Simulation summary

Crystal  Symmetry  Case  Functional  Remark  Result
the gas-phase dissociative ionization e⁻ + HNEt2 → NHEt + C2H5⁺ + 2 e⁻  -  parent molecule: diethylamine  ωB97M-V//ωB97X-D3(BJ)  -  thermochemical reaction threshold ΔE(0 K) 11.43 eV
the reaction acac* + H2O* → Hacac* + OH* on Rh(211)  -  Hacac: acetylacetone (enol), acac: acetylacetonate  RPBE//rev-vdW-DF2  -  activation energy relative to the separately adsorbed reactants 0.22 eV
2×1-reconstructed clean Si(001)  -  neutral In atom on Si's site, 2.36 nm² cell  RPBE//r²SCAN+rVV10  r2SCAN+rVV10 missed its lab check; includes a rearrangement of the surface; may include the trapping of the dopant's carrier  E_seg(9→4), site below a dimer row, negative = favourable -0.77 eV
alpha-quartz SiO2  P3221  As on Si's site  r²SCAN with HSE06 band edges  a charge may not be stable; this method missed its lab check on levels  ZPL energy for hole capture by the 0 charge state 4.24 eV; relaxation energy for hole capture in charge state 0 2.49 eV; mean energy of the phonons coupled to hole capture by a centre of charge 0 65 meV; lower bound on the Huang–Rhys factor S for hole capture in charge state 0 38.5; classical hole capture barrier (q = 0) 0.31 eV; PL band width W(300 K) for hole capture by the 0 state 1.03 eV